DFT (r2SCAN) predicts that Cu2HgGeTe2S2 (space group Fmm2) has an excess enthalpy over a mechanical mixture of I4̄2m Cu₂HgGeS₄ and I4̄2m Cu₂HgGeTe₄ of 48.78 meV per atom.